* a shorted capacitor of polar (Pca21) ZrO2 (001) between Mo(110) electrodes, 8 cation planes thick, bcc Mo strained to fit the film, abrupt single-domain model, polarization counted from cubic fluorite, with 1/2 H added for each outermost cation at its top interface: LDA on r2SCAN+rVV10 geometries (remark: not checked against measurements) ΦBn(P↑) − ΦBn(P↓), averaged over both interfaces -0.10 eV, energy of the up-polarized state relative to the down-polarized state -0.14 J m⁻²
* polar Pca2_1 ZrO2(111) slab between the (0001) faces of two ruthenium electrodes shorted together, 6 cation planes thick, hcp Ru strained to fit the film, abrupt single-domain model, polarization counted from cubic fluorite, with 1/2 O added and 1/2 H added for each outermost cation at its top interface: LDA on r2SCAN+rVV10 geometries (remark: not checked against measurements) ΦBn(P↑) − ΦBn(P↓), averaged over both interfaces 0.07 eV, energy of the up-polarized state relative to the down-polarized state -0.50 J m⁻²
* a shorted capacitor of polar (Pca21) Hf0.5Zr0.5O2 (001) between Ta-ended TaN(111) electrodes, 8 cation planes thick, ordered alloy, rock-salt TaN strained to fit the film, abrupt single-domain model, polarization counted from cubic fluorite, with 1/2 O removed and 1/2 F added for each outermost cation at its top interface: r2SCAN+rVV10 (remark: not checked against measurements; an electrode reconstructed) ΦBn(P↑) − ΦBn(P↓), averaged over both interfaces -0.27 eV, energy of the up-polarized state relative to the down-polarized state -0.40 J m⁻², first-order estimate of the voltage applied to the top electrode for equal stability of both polarities 0.33 V
* w-Al0.67Sc0.33N(0001) capacitor (Mo(110) electrodes, shorted, V = 0), 8 cation planes thick, ordered alloy with zigzag chains of the rarer cation, bcc Mo strained to fit the film, abrupt single-domain model, with 1 N removed and 1 O added for each outermost cation at its top interface: LDA on r2SCAN+rVV10 geometries (remark: not checked against measurements) ΦBn(P↑) − ΦBn(P↓), averaged over both interfaces -0.32 eV, energy of the up-polarized state relative to the down-polarized state -0.95 J m⁻²